Simulation summary

1. Co6GeSi2 (P-62m): GGA-PBE ρ 7.643 g/cm³, mean nearest-neighbour distance 2.295 Å, lattice parameter a 5.858 Å, length of lattice vector c 3.527 Å, mean first-shell distance ⟨R⟩ for the Co site 2.575 Å
2. Bi2SeTe2 (R3m): PBE+D3(BJ) ρ 7.895 g/cm³, mean nearest-neighbour distance 3.023 Å, lattice parameter a 4.309 Å, length of lattice vector c 29.52 Å, mean Bi-site bond distance (CN = 6) 3.106 Å [experiment: Bi2SeTe2 (kawazulite, R-3m): density 7.5 g/cm³]